hybrid DFT (HSE06) gives HfRh₂Cu in Fm3̄m an elastic stiffness constant C44 of 99.61 GPa and a Hill-averaged Poisson ratio of 0.347.

hybrid DFT (HSE06) predicts that BiSbV₂O₈ in P2 (+1.5% biaxial strain in the (100) plane) has a calculated Eg^dir of 3.616 eV.